Task: estimate the r²SCAN+SOC result for Cs2ThPbSeS3 (Pm) (remark: doubtful).
Answer: hole eff. mass (directional harmonic avg.) 0.563 m_0

Task: estimate the HSE06 result for Cs2Rb2BeAsP (R3m).
Answer: hole eff. mass (directional harmonic avg.) 1.401 m_0, Voigt–Reuss–Hill shear modulus 5.62 GPa, isotropic Young's modulus in the Voigt–Reuss–Hill (VRH) scheme 14.95 GPa, maximum zone-centre vibrational frequency of the computational cell 823.5 cm⁻¹, mixing energy relative to Cs2Rb2BeP2 and Cs2Rb2BeAs2 in the R-3m structure 0.317 meV/atom and Poisson's ratio (Voigt–Reuss–Hill average) 0.330